Calculated properties

## Sc2AsSe(11-20) surface [R-3m, no. 166], film 5.7 angstroms in thickness
HSE06 hybrid DFT results
workfunction: 3.49 eV

## Co8Ge [I4/mmm, no. 139], neutral Co vacancy (next to 11 Co and 1 Ge), 27-atom cell, Ge-rich growth conditions
MACE-MPA-0 (machine-learned potential) results
energy of formation: 1.54 eV

## GdCuO2, (11-20) film, about 7 Å thick (on the ordered crystal's own axes), with Co for the outermost Gd
HSE06 hybrid DFT results
ionization energy: 5.78 eV

## TiPdZnAl(110) surface [F-43m, no. 216], film 8.7 angstroms in thickness
r2SCAN meta-GGA results
workfunction: 4.55 eV